orthorhombic NbSe$_{8}$W$_{3}$ (Imm2), Fe substituting for W (Fe$_{W}$) (site 1 of 2), site fraction 1/6 | DFT-r2SCAN | density of states within about 0.4 eV of the Fermi energy 0.099 states/eV per atom
tetragonal Ca$_{2}$GaPt$_{4}$Sn$_{3}$ (P$\bar{4}$m2), neutral Ca vacancy (V$_{Ca}$), periodic cell with 30 atoms | DFT-PBEsol | density of states within about 0.4 eV of the Fermi energy 0.514 states/eV per atom
tetragonal Co$_{2}$NiW (I4/mmm) | DFT (LDA) | density of states within about 0.4 eV of the Fermi energy 1.123 states/eV per atom
hexagonal yttrium disilicide (P6/mmm), As substituting for Si (As$_{Si}$), 12.5% As doping | vdW-DF-C09 | density of states within about 0.4 eV of the Fermi energy 0.490 states/eV per atom
SrMgCu2Ga2 (C2/m), Ca substituting for Mg, 1 in 4 | DFT-HSE06 | density of states within about 0.4 eV of the Fermi energy 0.365 states/eV per atom
TaCuAl2 (P4/mmm), neutral Cu-on-Al antisite, 32-atom cell | DFT-r2SCAN | density of states within about 0.4 eV of the Fermi energy 0.292 states/eV per atom
tetragonal BIrNSr (P4/nmm) | DFT-PBEsol | density of states within about 0.4 eV of the Fermi energy 0.422 states/eV per atom
triclinic Ga$_{5}$In$_{4}$Zn (P1), Cd substituting for Ga (Cd$_{Ga}$) (site 1 of 5), site fraction 1/15 | HISS | density of states within about 0.4 eV of the Fermi energy 0.333 states/eV per atom
triclinic Ag$_{3}$CoNi$_{3}$Ru (P1) | DFT-r2SCAN | density of states within about 0.4 eV of the Fermi energy 0.925 states/eV per atom | degree of spin polarisation around E$_{F}$ -59.71 % | maximum local spin moment 2.093 Bohr magnetons
ThRh2B2C (I4/mmm), N substituting for B, 1 in 10 | DFT-PBEsol | density of states within about 0.4 eV of the Fermi energy 0.263 states/eV per atom
hexagonal GaIr$_{3}$Y$_{2}$ (P6$_{3}$/mmc) | DFT-PBEsol | density of states within about 0.4 eV of the Fermi energy 0.628 states/eV per atom
hexagonal Hf$_{4}$N$_{3}$Zn (P6$_{3}$/mmc), Mg substituting for Zn (Mg$_{Zn}$), site fraction 1/6 | DFT-PBEsol | density of states within about 0.4 eV of the Fermi energy 0.356 states/eV per atom
Pd7In3 (C2/m), neutral Pd vacancy (site 2 of 4), 30-atom cell | DFT-HSE06 | density of states within about 0.4 eV of the Fermi energy 0.243 states/eV per atom
triclinic Ga$_{5}$Rh$_{3}$ (P$\bar{1}$) | mTASK | density of states within about 0.4 eV of the Fermi energy 0.239 states/eV per atom
hexagonal B$_{2}$C$_{6}$La (P6/mmm) | WC | density of states within about 0.4 eV of the Fermi energy 0.209 states/eV per atom
monoclinic HfO$_{8}$Ti$_{2}$W (C2/m), neutral antisite W on the Ti sublattice (W$_{Ti}$), periodic cell with 36 atoms | DFT-HSE06 | density of states within about 0.4 eV of the Fermi energy 0.115 states/eV per atom | degree of spin polarisation around E$_{F}$ 99.12 % | net spin magnetic moment per cell 8 Bohr magnetons | maximum local spin moment 0.914 Bohr magnetons
cubic CHf$_{2}$Ru$_{6}$ (Fm$\bar{3}$m) | DFT-PBEsol | density of states within about 0.4 eV of the Fermi energy 1.031 states/eV per atom
triclinic Al$_{9}$Mo$_{2}$Ni (P1), neutral Al vacancy (V$_{Al}$) (site 5 of 5), periodic cell with 36 atoms | HSE12s (remark: doubtful: the average over energy may be far from the value at the Fermi level itself, and can even change the other way) | density of states within about 0.4 eV of the Fermi energy 0.371 states/eV per atom
orthorhombic CuGe$_{3}$V$_{12}$ (Pmmm) | DFT (LDA) | density of states within about 0.4 eV of the Fermi energy 1.311 states/eV per atom
Nb2V3Fe (P63/mmc) | r2SCAN+rVV10 | density of states within about 0.4 eV of the Fermi energy 0.936 states/eV per atom
C15 NbCo2 (Fd-3m), Bi substituting for Co, 1 in 16 | DFT-HSE06 | density of states within about 0.4 eV of the Fermi energy 0.724 states/eV per atom
hexagonal C$_{2}$GeInTi$_{4}$ (P$\bar{6}$m2) | HISS | density of states within about 0.4 eV of the Fermi energy 0.291 states/eV per atom
Sr2MgRh4Ge3 (P-4m2) | r2SCAN+SOC | density of states within about 0.4 eV of the Fermi energy 0.409 states/eV per atom
trigonal Ag$_{8}$CuIn$_{3}$ (P3m1), neutral antisite Ag on the Cu sublattice (Ag$_{Cu}$), periodic cell with 48 atoms | r2SCAN+rVV10+SOC (remark: doubtful: the cells may differ in a second way, such as a distortion that only some of them made, so their differences needn't come from the stated change) | density of states within about 0.4 eV of the Fermi energy 0.260 states/eV per atom
rock-salt tantalum(IV) carbide, Mg substituting for Ta (Mg$_{Ta}$), site fraction 1/16 | DFT-HSE06 (remark: doubtful) | density of states within about 0.4 eV of the Fermi energy 0.284 states/eV per atom
orthorhombic FeMn$_{3}$Ni$_{6}$Pt$_{2}$ (Pmm2), Zn substituting for Mn (Zn$_{Mn}$) (next to 1 Fe, 8 Ni and 3 Pt), site fraction 1/6 | DFT-PBEsol | density of states within about 0.4 eV of the Fermi energy 1.056 states/eV per atom | degree of spin polarisation around E$_{F}$ 11.29 % | net spin magnetic moment per cell 28.11 Bohr magnetons | maximum local spin moment 3.261 Bohr magnetons
TiMnFe2Ir2Al2 (P-4m2), Ni substituting for Fe, 1 in 8 | DFT-PBEsol | density of states within about 0.4 eV of the Fermi energy 0.511 states/eV per atom | degree of spin polarisation around E$_{F}$ 61.66 % | net spin magnetic moment per cell 14.03 Bohr magnetons | maximum local spin moment 2.910 Bohr magnetons
Heusler NbCo2Al (Fm-3m), Ge substituting for Al, 1 in 8 | DFT-r2SCAN | density of states within about 0.4 eV of the Fermi energy 0.199 states/eV per atom | degree of spin polarisation around E$_{F}$ 93.62 % | net spin magnetic moment per cell 17 Bohr magnetons | maximum local spin moment 1.241 Bohr magnetons
tetragonal AgHfPd$_{14}$ (P4/mmm), neutral Pd vacancy (V$_{Pd}$) (site 5 of 5), periodic cell with 32 atoms | vdW-DF-cx | density of states within about 0.4 eV of the Fermi energy 1.140 states/eV per atom
triclinic CrRh$_{2}$Se$_{4}$ (P$\bar{1}$), Ir substituting for Rh (Ir$_{Rh}$), site fraction 1/8 | vdW-DF | density of states within about 0.4 eV of the Fermi energy 0.437 states/eV per atom | net spin magnetic moment per cell 0.055 Bohr magnetons | maximum local spin moment 3.389 Bohr magnetons
trigonal tantalum disilicide (P3$_{2}$12) | vdW-DF2 | density of states within about 0.4 eV of the Fermi energy 0.296 states/eV per atom
trigonal C$_{8}$Hf$_{5}$Zr$_{3}$ (P3m1) | MS-PBEl | density of states within about 0.4 eV of the Fermi energy 0.171 states/eV per atom